crystal	space group	functional	energy of mixing from RaPtCl6 and RaPtBr6 in the R-3m structure [meV/atom]
RaPtBr2Cl4	C2	HSE06	5.009